low quartz (SiO₂), silicon–oxygen divacancy, charge -1, spin 1/2, about C1 symmetry, nucleus: Si with 4 O at 1.59 to 1.65 Å, 1.59 Å from the atom with the most spin / PBEsol on HSE06 geometries / net unpaired spin inside the atomic Voronoi polyhedron: 0.011 electrons
c-Si, lattice vacancy, charge +1, spin 1/2, about D2d symmetry, nucleus: Si with 3 Si at 2.34 to 2.40 Å, with the most spin, mean of 4 alike / r2SCAN on HSE06 geometries (remark: the ground state is unsure; may not be the lowest state of this charge; not fully relaxed; not the lowest state that a search found) / net unpaired spin inside the atomic Voronoi polyhedron: 0.160 electrons